| formula | space group | system | functional | remark | stretching force constant between Si and As (the 4 nearest As) [eV/Å²] |
|---|---|---|---|---|---|
| zinc-blende indium arsenide | F-43m, cubic | Si<sub>In</sub> defect, charge +1 | GGA-PBEsol | the host's gap nearly or wholly closes in this functional | 5.1 |